Computed values

bare Cu(111) versus methylated amorphous SiO2 (a model of SiOCH), with 2.8 Si-CH3 and 1.4 OH per nm², initial uptake of HfCl4 after the inhibitor acetic acid (100 Pa; a full layer wherever it stays), precursor at 10 Pa / transition-state theory on rev-vdW-DF2//r2SCAN+rVV10 (no better than guessing on published processes) (remark: this method missed its lab check on sticking probabilities; first steps on ideal surfaces, not a film's selectivity; one patch of a glass that a learned potential made; the limits are for a further step that takes 1 s or no time; the slab may have a lower form; this approach missed its lab check on selectivity; uptake on Cu(111) is rough) / lower bound on log10 of the ratio of uptake rates, Cu(111) to SiOCH, at 350 °C: -4.3 / maximum log10 ratio of uptake rates, Cu(111) over SiOCH, at 350 °C (upper bound): 6.7